Compound  System  Method  Remark  Lower bound on log10(r_uptake on Ta(110) / r_uptake on SiOCH) at 150 °C  Upper limit of log10 of the uptake rate on Ta(110) over that on SiOCH at 150 °C
bare Ta(110) versus methylated amorphous SiO2 (SiOCH model) with 2.8 Si-CH3 per nm² and 1.4 OH per nm²  initial uptake of bis(ethylcyclopentadienyl)ruthenium with no inhibitor, gas-phase precursor at a pressure of 10 Pa  transition-state theory on r²SCAN+rVV10 (no better than guessing on published processes)  this method missed its lab check on sticking probabilities; first steps on ideal surfaces, not a film's selectivity; one patch of a glass that a learned potential made; the limits are for a further step that takes 1 s or no time; the slab may have a lower form; this approach missed its lab check on selectivity; uptake on SiOCH may be too high; uptake on Ta(110) may be too high  18.8  22.8